DFT results

DD-r2SCANH run on low quartz (SiO2) finished: E_g^dir − E_g (DD-r2SCANH) = 0.32 eV
DD-r2SCANH run on NaLiO (P4/nmm) finished: E_g^dir − E_g (DD-r2SCANH) = 0.00 eV